Simulation summary

We ran r2SCAN on Cs2CoSeSF (Cm) (+1% uniaxial strain along [11-20]) (remark: doubtful) and found that its mean electron effective mass is 0.92 electron masses. When Mg2Hg2ZnTe5 (I-4m2) (+2% biaxial strain in the (001) plane, other dimensions held) is calculated with vdW-DF-C09, the mean electron effective mass is 0.06 electron masses.